formula  space group  system  method  ionization potential (IP) [eV]
MgZn3O4(010) slab  Amm2  7.9 Å thick film  DFT-PBE  5.84
aluminum antimonide  -  (110) slab, ~9 Å thick  HSE06@PBE  5.15